| compound | space group | case | functional | result |
|---|---|---|---|---|
| Ca-Zn-Al-Sn compound Ca₂Zn₄AlSn₃ | C222, no. 21 | - | r2SCAN meta-GGA | shear modulus (Hill average) 16.77 GPa; Young's modulus (Hill average) 45.88 GPa; Poisson's ratio (Hill average) 0.368; longitudinal speed of sound in a polycrystal 3.834 km/s; transverse speed of sound in a polycrystal 1.751 km/s; elastic Debye temperature 209.7 K |
| cobalt silicide Co₅Si₆ | Immm, no. 71 | - | PET-OMat-S (machine-learned potential) | shear modulus (Hill average) 50.03 GPa; Young's modulus (Hill average) 137.7 GPa; Poisson's ratio (Hill average) 0.376; longitudinal speed of sound in a polycrystal 6.383 km/s; transverse speed of sound in a polycrystal 2.842 km/s; elastic Debye temperature 425.6 K |
| V-Mo compound V₂Mo₃ | R3̄m, no. 166 | - | MACE-MPA-0 (machine-learned potential) | shear modulus (Hill average) 93.70 GPa; Young's modulus (Hill average) 252.9 GPa; elastic constant C11 387.9 GPa; elastic constant C12 204.7 GPa; elastic constant C13 234.8 GPa; elastic constant C33 398.1 GPa |
| sodium cobalt nickel oxide Na₂CoNiO₄ | C2/m, no. 12 | - | MACE-MPA-0 (machine-learned potential) | shear modulus (Hill average) 61.18 GPa; Young's modulus (Hill average) 154.2 GPa; Poisson's ratio (Hill average) 0.260; longitudinal speed of sound in a polycrystal 6.393 km/s; transverse speed of sound in a polycrystal 3.641 km/s; elastic Debye temperature 554.9 K |
| Ru-Co compound RuCo₈ | I4/mmm, no. 139 | - | MACE-MPA-0 (machine-learned potential) | shear modulus (Hill average) 106.3 GPa; Young's modulus (Hill average) 271.3 GPa; elastic constant C11 366.7 GPa; elastic constant C12 84.36 GPa; elastic constant C13 154.0 GPa; elastic constant C33 295.2 GPa |
| Pb₃CGe₂ | P4̄m2, no. 115 | - | MACE-MPA-0 (machine-learned potential) | shear modulus (Hill average) 16.35 GPa; Young's modulus (Hill average) 43.79 GPa; elastic constant C11 76.22 GPa; elastic constant C12 27.09 GPa; elastic constant C13 38.19 GPa; elastic constant C33 51.90 GPa |
| Ag-Ni compound Ag₂Ni | P3̄m1, no. 164 | - | PET-OMat-S (machine-learned potential) | shear modulus (Hill average) 36.51 GPa; Young's modulus (Hill average) 98.86 GPa; elastic constant C11 178.3 GPa; elastic constant C12 88.51 GPa; elastic constant C13 74.04 GPa; elastic constant C33 184.0 GPa |
| Ta2FeSi2 | P4/mbm | - | GGA-PBEsol | shear modulus (Hill average) 128.9 GPa; Young's modulus (Hill average) 325.6 GPa; elastic constant C11 374.1 GPa; elastic constant C12 177.9 GPa; elastic constant C13 149.2 GPa; elastic constant C33 362.3 GPa |
| SnGeS₄ | P4̄2c, no. 112 | at the lattice parameters of SnGeSe₄ | GGA-PBEsol | shear modulus (Hill average) 8.76 GPa; Young's modulus (Hill average) 21.48 GPa; elastic constant C11 23.12 GPa; elastic constant C12 0.42 GPa; elastic constant C13 12.65 GPa |
| MgZn3S2Se2 | Pmm2 | - | PET-MAD-S 1.6 (machine-learned potential) | shear modulus (Hill average) 28.31 GPa; Young's modulus (Hill average) 73.98 GPa; Poisson's ratio (Hill average) 0.307; longitudinal speed of sound in a polycrystal 4.919 km/s; transverse speed of sound in a polycrystal 2.598 km/s; elastic Debye temperature 309.1 K |
| barium tantalum iridium oxide BaTaIrO₆ | P312, no. 149 | - | GGA-PBEsol | shear modulus (Hill average) 34.15 GPa; Young's modulus (Hill average) 91.55 GPa; elastic constant C11 180.8 GPa; elastic constant C12 96.01 GPa; elastic constant C13 64.81 GPa; elastic constant C33 102.1 GPa |
| Ba2AuN | R-3m | - | MACE-MPA-0 (machine-learned potential) | shear modulus (Hill average) 15.44 GPa; Young's modulus (Hill average) 40.58 GPa; elastic constant C11 56.50 GPa; elastic constant C12 26.78 GPa; elastic constant C13 25.31 GPa; elastic constant C33 59.05 GPa |
| W-Cu compound WCu₇ | I4/mmm, no. 139 | - | MACE-MPA-0 (machine-learned potential) | shear modulus (Hill average) 35.76 GPa; Young's modulus (Hill average) 99.89 GPa; elastic constant C11 275.5 GPa; elastic constant C12 44.32 GPa; elastic constant C13 157.8 GPa; elastic constant C33 187.9 GPa |
| Cd₃MgSSe₃ | P3m1, no. 156 | - | PET-MAD-S 1.6 (machine-learned potential) | shear modulus (Hill average) 16.83 GPa; Young's modulus (Hill average) 45.47 GPa; elastic constant C11 74.05 GPa; elastic constant C12 40.53 GPa; elastic constant C13 36.33 GPa; elastic constant C33 82.42 GPa |
| Ca₄SbS₂Cl | I4/mmm, no. 139 | at the lattice parameters of Ca₄AsS₂Cl | r2SCAN meta-GGA | shear modulus (Hill average) 36.66 GPa; Young's modulus (Hill average) 91.66 GPa; elastic constant C11 152.4 GPa; elastic constant C12 22.34 GPa; elastic constant C13 21.34 GPa |
| titanium manganese antimonide Ti₆MnSb₂ | P6̄2m, no. 189 | - | PET-OMat-S (machine-learned potential) | shear modulus (Hill average) 49.36 GPa; Young's modulus (Hill average) 129.7 GPa; Poisson's ratio (Hill average) 0.314; longitudinal speed of sound in a polycrystal 5.436 km/s; transverse speed of sound in a polycrystal 2.830 km/s; elastic Debye temperature 362.9 K |